First-principles data

Within r2SCAN meta-GGA, monoclinic Ir2Co5 (20-1) in C2/m is found to have a specific surface energy of 2.4 J m-2.

Rh replacing Hg (RhHg) in monoclinic In2HgCu2S5 in Cm was studied in the study of a defect (r2SCAN, against HSE06's band edges), where its E_f(defect) at E_F = (E_V + E_C)/2 for the most favorable chemical potentials equals 1.64 eV.